Simulation summary

With HSE06 on r2SCAN geometries, we obtain for a Ga atom (bonded to 4 O at 1.84 to 1.85 Å) (the higher in coupling of 2 such) in a-InGaZnO4 obtained at a quenching rate of 270 K ps⁻¹ (quenched sample no. 6, free of defects) (remark: such values missed their lab check; a learned potential made the glass) a ⁷¹Ga quadrupole coupling constant (C_Q) of 19.5 MHz.